r2SCAN + transition-state theory with a kT/h prefactor predicts that a Si dangling bond (backed by two O and one Si) near the interface of SiO2 on Si(001) (model 2) (0.9 Å into the amorphous SiO2 from interface 1, total charge 0, reaction: Si• + HCl → Si-Cl + H) (remark: one path at one site in one model; a route with other bond changes is lower; not checked against measurements) has a common logarithm of the forward rate coefficient in s⁻¹, with zero-point correction, at 125 °C of 7.2, a common logarithm of the forward rate coefficient in s⁻¹, with zero-point correction, at 400 °C of 9.8, a log10 k_−1 (k_−1 in s⁻¹, reverse step, ZPE-corrected) at 125 °C of 7.7 and a log10 k_−1 (k_−1 in s⁻¹, reverse step, ZPE-corrected) at 400 °C of 10.0.